Computed values

- ilmenite CdTiO3(10-11) slab [R-3, No. 148], t_film = 8.7 Å: PET-OMat-S (machine-learned potential) surface energy σ 0.90 J/m2